Computed values

ZrNiSi (space group P-62m), on the lattice of ZrRuSi | vdW-DF-C09 | electronic density of states near the Fermi level (within about 0.2 eV) 0.514 states/eV per atom
orthorhombic iron tetraboride, +3% (001) biaxial strain, out-of-plane dimension fixed | DFT-PBEsol | electronic density of states near the Fermi level (within about 0.2 eV) 0.409 states/eV per atom | ΔE vs. the undeformed cell 28.20 meV per atom | mean biaxial stress (tension positive) 20.27 GPa